Simulation summary

Crystal & Space group & Case & Functional & Remark & Result & observed \\
\hline
ScCo6As4 & P-6m2 & - & DFT-PBE & - & magnetic moment 0.13 μB/atom & - \\
KPbCl3 & Pm-3m & - & DFT-PBE & - & density 3.178 g/cm³; mean distance to the nearest neighbour 3.081 Å; lattice constant a 5.690 Å; mean distance from the Pb site to its 6 nearest neighbours 2.845 Å & - \\
orthorhombic Ag3Sb (silver antimonide) & Pmm2, No. 25 & - & DFT-PBE & - & density of states within about 0.2 eV of the Fermi level 0.300 states/eV per atom; mean Fermi velocity 8.691 10⁵ m/s & - \\
tetragonal Ti2CS2 & I4/mmm, No. 139 & shear strain of +2.25% between the [110] and [001] directions & r²SCAN+rVV10 & - & density of states within about 0.2 eV of the Fermi level 0.238 states/eV per atom; energy relative to the unstrained cell 0.381 meV/atom; shear stress 0.305 GPa & - \\
Li2Pb & Fd-3m & on the lattice of Ga2Pb & DFT (LDA) & - & density of states within about 0.2 eV of the Fermi level 0.460 states/eV per atom & - \\
GePb2C2Sn & Imm2 & - & DFT-PBE & doubtful: it includes the strain energy of another functional's geometry & formation energy 1.00 eV/atom & - \\
MgTl2C2 & P-3m1 & - & revPBE & - & density of states within about 0.2 eV of the Fermi level 0.343 states/eV per atom & - \\
orthorhombic Pt-Au compound PtAu4 & Immm, No. 71 & - & DFT-r2SCAN & doubtful: it includes the strain energy of another functional's geometry & formation energy 0.03 eV/atom & - \\
tetragonal La2RuScO6 (lanthanum ruthenium scandium oxide) & P4/mmm, No. 123 & - & vdW-DF-C09 & - & calculated band gap 0.00 eV & - \\
orthorhombic Ag-Al-Sn compound Ag6AlSn & Pmm2, No. 25 & - & r²SCAN+rVV10 & doubtful: it includes the strain energy of another functional's geometry & formation energy 0.00 eV/atom & - \\
hexagonal Li-Ir compound LiIr & P-6m2, No. 187 & shear strain of +2.25% between the [0001] and [11-20] directions & DFT-PBE & doubtful & mean Fermi velocity 4.830 10⁵ m/s & - \\
cubic Si5C3 & P-43m, No. 215 & - & DFT-PBEsol & - & volume 12.5 Å³/atom & - \\
rhombohedral TiBaO3 & - & under biaxial strain of +1.6% in the (10-10) plane & GW (G₀W₀@PBE) & - & calculated smallest direct gap 4.934 eV & unstrained TiBaO3 (tetragonal, P4mm): smallest direct gap = 3.05 eV (single crystal, 298 K, from k^2 extrapolation, optical absorption edge) \\
rhombohedral Mn2Pt2SnSb (manganese platinum tin antimonide) & R3m, No. 160 & - & PW91 & - & magnetic moment 1.22 μB/atom & - \\
orthorhombic ordered Sc0.5In0.5N & Pmmn, No. 59 & - & DFT-PBE & - & volume 12.2 Å³/atom & - \\
Hf3VS8 & P-3m1 & +2% biaxial strain in the (0001) plane & rVV10 & - & lattice constant a 3.670 Å; lattice constant c 22.80 Å; density 5.263 g/cm³; mean distance to the nearest neighbour 2.545 Å; shortest distance from Hf to its first shell of neighbours 2.569 Å; longest distance from Hf to its first shell of neighbours 2.570 Å & - \\
In6PAs4Sb & P3m1 & +2.4% uniaxial strain along [0001] & DFT-PBE & - & lattice constant a 4.375 Å; lattice constant c 22.11 Å; density 5.171 g/cm³; mean distance to the nearest neighbour 2.686 Å; shortest distance from As to its first shell of neighbours 2.692 Å; longest distance from As to its first shell of neighbours 2.719 Å & - \\
β-PtO2 & Pnnm, No. 58 & - & vdW-DF-cx & - & volume 10.7 Å³/atom & - \\
rhombohedral Hg2AsCl & R3m, No. 160 & - & PBE+D3(BJ) & - & calculated band gap 0.00 eV & - \\
CuCoPtNi & Pmmm & +0.75% biaxial strain in the (100) plane & DFT-PBE & doubtful: it includes the strain energy of another functional's geometry & energy relative to the unstrained cell -7.121 meV/atom & - \\
KSrBr3 & P4/mbm & - & RPBE+D3 & - & calculated band gap 4.25 eV & - \\
ordered Hf0.5Zr0.5S2 & - & 2D form, uniaxial ε = +1.2% along the shortest lattice translation & DFT-PBE & - & electron affinity 5.20 eV & - \\
rhombohedral ordered Sn0.25Si0.75O2 & R3m, No. 160 & - & optB86b-vdW & - & electron effective mass 0.73 m_e & - \\
orthorhombic Li-Ir-Au compound LiIrAu & Imma, No. 74 & -2.4% strain applied along the [100] axis & PET-OMat-S (machine-learned potential) & - & energy relative to the unstrained cell 9.841 meV/atom; uniaxial stress, positive in tension -7.718 GPa & - \\
cubic perovskite AlBiO3 & - & at 2.5 GPa & DFT-PBE & - & enthalpy relative to the R3c structure 59.16 meV/atom & - \\
monoclinic W2TiRuO8 (tungsten titanium ruthenium oxide) & P2/m, No. 10 & under biaxial strain of +1% in the (001) plane & DFT-PBE & - & longest distance from Ru to its first shell of neighbours 2.062 Å; strain normal to the (001) plane -1.217 % & - \\
zincblende Si0.5Ge0.5 & F-43m, No. 216 & under biaxial strain of -2.25% in the (001) plane & WC & - & volume 20.6 Å³/atom & - \\
MnTaNbO6 & P42nm & on the lattice of MgTaNbO6 & DFT-PBEsol & - & mean distance to the nearest neighbour 1.989 Å; mean distance from the Mn site to its 6 nearest neighbours 2.098 Å & - \\
hexagonal LiCo6P4 (lithium cobalt phosphide) & P-6m2, No. 187 & under biaxial strain of -3% in the (11-20) plane & DFT-PBE & - & strain normal to the (11-20) plane 2.460 % & - \\
monoclinic B5AlP4As2 & Cm, No. 8 & - & DFT-PBEsol & - & density 3.624 g/cm³; mean distance to the nearest neighbour 2.012 Å; lattice constant a 5.845 Å; lattice constant b 10.12 Å; lattice constant c 5.824 Å; β of the conventional cell 109.2 ° & - \\
tetragonal BiOCl & - & - & RPBE+D3 & - & calculated smallest direct gap 2.938 eV & smallest direct gap = 3.5 eV (298 K, optical absorption) \\
TiWO5 & I4mm & at 6 GPa & DFT-PBE & - & lattice constant a 5.146 Å; lattice constant c 8.973 Å; density 4.356 g/cm³; mean distance to the nearest neighbour 1.839 Å; mean distance from the Ti site to its 5 nearest neighbours 1.869 Å & - \\